Computed values

formula; case; theory; length of the new Si-Br bond in the product [Å]
Si(111) with a single hydrogen atom chemisorbed on each first-layer silicon atom; etch step (*Si)3Si• + Br2(g) → (*Si)3SiBr + Br(g) (the dangling bond taking Br from Br2), simulation cell of 1.15 nm²; r2SCAN+rVV10; 2.26